RPBE//r²SCAN+rVV10 gives the reaction Cl* + H* → HCl(g) (recombinative desorption) at the two atoms of one dimer (Si-Cl and Si-H) on otherwise Cl-covered Si(001) with a (2×1) reconstruction (2.36 nm² supercell) (remark: not checked against measurements) a ΔE_rxn (separated products) of 2.37 eV, a ΔE_r to the adsorbed product state, prior to desorption of 2.27 eV and an E_des of the gaseous product of 0.11 eV. transition-state theory on HSE06-D3(BJ)//r²SCAN+rVV10 predicts that butanethiol adsorbed on amorphous HfO2 with 6.7 OH per nm² (1.19 nm² cell) (remark: not checked against measurements; one patch of a glass that a learned potential made) has an Arrhenius E_a for molecular desorption at 250 °C of 1.15 eV, a log10 of the rate constant for non-dissociative desorption in s⁻¹ at 150 °C of 4.1, a log10 of the rate constant for non-dissociative desorption in s⁻¹ at 250 °C of 6.8, a log10 of the rate constant for non-dissociative desorption in s⁻¹ at 350 °C of 8.5 and a log10 of the rate constant for non-dissociative desorption in s⁻¹ at 450 °C of 9.8. transition-state theory on r²SCAN+rVV10 gives the reaction [C4H9O3P]H* + MoO2Cl2 → [C4H9O3P]MoO2Cl* + HCl at a full inhibitor layer of butylphosphonic acid (bound by BuPO3H2 → PC4H10O3* + ½ H2; 5.6 per nm²), less one molecule per cell, on bare TiN(100) (1.78 nm² cell, gas at 10 Pa) (remark: not checked against measurements; from a constrained structure, not a true saddle; the adsorbed precursor is ionized, so this holds only at about one per cell; the top may be a constrained point on the way into the layer; with estimated vibrations) an Arrhenius activation energy referenced to the adsorbed state at 400 °C of 0.60 eV, a log10 of the prefactor of the reaction from the adsorbed state in s⁻¹ at 400 °C of 10.9 and a base-10 logarithm of the unimolecular rate constant from the adsorbed state in s⁻¹ at 400 °C of 6.4. r²SCAN+rVV10 gives a bilayer of MoSSe (S-Mo-Se from the bottom) on MoSSe (Se-Mo-S from the bottom) with its upper layer shifted 1/6 of the cell's long diagonal from AbA AbA stacking (sites lettered from the bottom, anions in capitals, AbA BcB is at 1/3) (remark: not checked against measurements) a ΔE_tot w.r.t. AbA BcB stacking of 47.63 meV per unit cell, a perpendicular distance between facing atomic planes of neighbouring layers of 3.438 angstrom and a change in electrostatic potential from the bottom vacuum to the top vacuum of -10.6 mV. RPBE//rev-vdW-DF2 gives decomposition of adsorbed CH3NC(CH3)(O)NCH3 to adsorbed CH3NC(CH3)O and adsorbed CH3N on the Ni(111) surface (remark: not checked against measurements) an energy change of the surface reaction, each species adsorbed on its own of -2.15 eV. harmonic transition-state theory on r²SCAN+rVV10//rev-vdW-DF2 predicts that the reaction TaHCp2* → TaH(Cp)* + (Cp)* on Si-terminated TaSi2(10-12) (remark: the same calculation in rev-vdW-DF2 missed its lab check on barriers; the barrier may be far too high, as the path may not begin at the reactant's lowest pose) has a log10 k_fwd (s⁻¹) at 200 °C of 3.3, a log10 k_fwd (s⁻¹) at 300 °C of 4.9, a log10 k_fwd (s⁻¹) at 400 °C of 6.1 and a log10 of the reverse rate constant in s⁻¹ at 300 °C, per site at unit coverages of -6.3. hybrid DFT (HSE06) gives N occupying the oxygen site in a-InGaZnO4 (where the host O had bonds of 1.89 Å to Ga, 1.95 Å to Zn and 2.12 Å to In) (remark: a learned potential made the glass; not checked against measurements, and a related check on crystals missed; one site in one model; includes a lasting rearrangement of the glass) a trap level E_t − E_v (+/−) of 1.48 eV. ωB97M-V/C-PCM//B3LYP-D4 gives the reaction H2O2 + Ga(OH)2(OGa(OH)2(H2O))(H2O) → Ga(OH)2(OOH)(H2O) + Ga(OH)3(H2O) in water (in pure water, 1 M undissociated molecules, continuum solvation only) (remark: checked against only a few measurements) a reaction Gibbs energy Δ_rG at 25 °C of 57.2 kJ/mol. r²SCAN + defect scattering theory gives Ru on a lattice site in molybdenum (Im-3m) a dilute-limit defect resistivity per at.% of 2.43 μΩ cm per at.%. transition-state theory on optB88-vdW//r²SCAN+rVV10 predicts that tetrakis(dimethylamido)hafnium adsorbed on a full inhibitor layer of acetic acid (bound by AcOH → C2H3O2* + ½ H2; 6.7 per nm²) on clean (111) facet of Cu (surface cell area 1.48 nm²) (remark: not checked against measurements; with estimated vibrations) has a log10 of the rate constant for non-dissociative desorption in s⁻¹ at 150 °C of 11.4 and a log10 of the rate constant for non-dissociative desorption in s⁻¹ at 250 °C of 12.9. optB88-vdW//r²SCAN+rVV10 gives the reaction [C2H5S]* + HfCp(NMe2)3 → NMe2* + [C2H5S]Hf(C5H5)(NMe2)2 (HfCp(NMe2)3 = (cyclopentadienyl)tris(dimethylamido)hafnium) at a full inhibitor layer of ethanethiol (bound by EtSH → C2H5S* + ½ H2; 6.3 per nm²) on clean (0001) facet of Ru (surface cell area 1.57 nm²) (remark: not checked against measurements; a structure isn't fully relaxed; an inhibitor lifts off the surface, over an unknown barrier; from a constrained structure, not a true saddle) a ΔE‡ relative to the separated reactants of 4.43 eV and a transition-state energy relative to the adsorbed state of 5.24 eV. DFT (r2SCAN) predicts that an O atom (bonded to 2 In and 2 Zn; 3.17 Å from the defect) at an O vacancy (charge +2; the missing O was bonded to 4 In; nearest metals In at 2.2 Å, In at 2.5 Å, In at 2.6 Å, In at 2.6 Å and Zn at 2.9 Å) in amorphous indium zinc oxide with an atomic In:Zn ratio of 1:3 (remark: not checked against measurements; a learned potential made the glass; without the cell's charged background, about 0.2 eV higher per unit of positive charge; with the core hole its sign may differ) has an initial-state O 1s core-level binding energy shift relative to the O average in the defect-free film of 0.46 eV and an initial-state O 1s core-level binding energy shift relative to the same atom in the defect-free structure of 0.10 eV.